a-InGaZnO4 cooled at a rate of 270 × 10¹² K/s, O atom (bonded to 2 In and 1 Ga at 1.80 to 2.14 Å), defect-free, quenched sample 4 by LAK on r²SCAN geometries (remark: such values missed their lab check; a learned potential made the glass) → electric quadrupole coupling constant C_Q of the O-17 nucleus 5.15 MHz